DFT results

HfTiO₄ in P2₁2₁2 (+4.5% [100]/[010] shear strain) was studied in GGA-PBEsol, where its avg. NN distance r_NN equals 1.953 Å, its shortest center-to-vertex distance in the O coordination polyhedron equals 1.878 Å and its d_max from O to its first coordination shell equals 2.183 Å.

Within GGA-PBEsol, a free-standing 2D crystal of SnCl₅ is found to have an avg. NN distance r_NN of 2.608 Å, a geometric thickness (center to center of the outermost atoms) of 5.112 Å, an a-axis lattice constant of 3.657 Å, a lattice parameter b of 13.57 Å and an average distance from the Cl site to its first coordination shell of 2.918 Å.

InSb (ε_biax = +3% in the (001) plane, all other strains zero) was studied in r²SCAN, where its avg. NN distance r_NN equals 2.897 Å, its shortest center-to-vertex distance in the Sb coordination polyhedron equals 2.897 Å and its d_max from Sb to its first coordination shell equals 2.897 Å.

Within rev-vdW-DF2, ScGe2SbTe5 in P3m1 (+1.6% uniaxial strain along [1-100], other dimensions held) is found to have an avg. NN distance r_NN of 2.931 Å, a shortest center-to-vertex distance in the Sb coordination polyhedron of 2.974 Å and a d_max from Sb to its first coordination shell of 3.277 Å.

Within LDA, tetragonal CaTiO₃ in I4/mcm (at the lattice parameters of SrTiO₃) is found to have an avg. NN distance r_NN of 2.054 Å and a mean distance between the calcium site and the 12 closest atoms of 2.740 Å.

A free-standing 2D crystal of BiSb₅Se₉ was studied in GGA-PBE, where its avg. NN distance r_NN equals 2.851 Å, its geometric thickness (center to center of the outermost atoms) equals 6.964 Å, its a-axis lattice constant equals 4.082 Å, its lattice parameter b equals 21.24 Å and its average distance from the Se site to its first coordination shell equals 2.929 Å.

Within GGA-PBEsol, TaWTi₂Si₄ in Pmm2 (ε_biax = +2% in the (100) plane, all other strains zero) is found to have an avg. NN distance r_NN of 2.646 Å, a shortest center-to-vertex distance in the Ti coordination polyhedron of 2.645 Å and a d_max from Ti to its first coordination shell of 3.005 Å.

Within GGA-PBE, YCo₃B₂ in P6/mmm (ε_biax = +3% in the (0001) plane, all other strains zero) is found to have an avg. NN distance r_NN of 2.263 Å, a shortest center-to-vertex distance in the Y coordination polyhedron of 2.974 Å and a d_max from Y to its first coordination shell of 3.024 Å.

V₃GeTe₅Se in Fmm2 (+3% [010]/[001] shear strain) was studied in GGA-PBE, where its avg. NN distance r_NN equals 2.708 Å, its shortest center-to-vertex distance in the Ge coordination polyhedron equals 2.721 Å and its d_max from Ge to its first coordination shell equals 3.030 Å.

TiTaVSi₆ in P2 (ε_biax = -3% in the (001) plane, all other strains zero) was studied in r²SCAN, where its avg. NN distance r_NN equals 2.448 Å, its shortest center-to-vertex distance in the Ta coordination polyhedron equals 2.531 Å and its d_max from Ta to its first coordination shell equals 2.677 Å.

Within PBE+D3(BJ), WVS₄ in P6̄m2 (ε_biax = -3% in the (0001) plane, all other strains zero) is found to have an avg. NN distance r_NN of 2.351 Å, a shortest center-to-vertex distance in the V coordination polyhedron of 2.316 Å and a d_max from V to its first coordination shell of 2.316 Å.

Within GGA-PBE, rhombohedral Sb in R-3m (+2% biaxial strain in the (0001) plane, other dimensions held) is found to have an avg. NN distance r_NN of 2.977 Å, a shortest center-to-vertex distance in the Sb coordination polyhedron of 2.977 Å and a d_max from Sb to its first coordination shell of 2.977 Å.